Y4SnAsS2 [Imma] / r2SCAN / DOS-weighted average of E − EF over occupied As 4s states: -11.17 eV / number of 4p electrons per arsenic atom in filled states: 4.0 / DOS-weighted average of E − EF over occupied As 4p states: -3.08 eV / number of 3p electrons per sulfur atom in filled states: 4.7 / DOS-weighted average of E − EF over occupied S 3p states: -5.04 eV
CsGdAuTe3 [Cmcm] / r2SCAN+rVV10 / DOS-weighted average of E − EF over occupied Au 5d states: -3.94 eV / number of 5s electrons per tellurium atom in filled states: 1.8 / DOS-weighted average of E − EF over occupied Te 5s states: -10.58 eV / number of 5p electrons per tellurium atom in filled states: 4.6 / DOS-weighted average of E − EF over occupied Te 5p states: -1.85 eV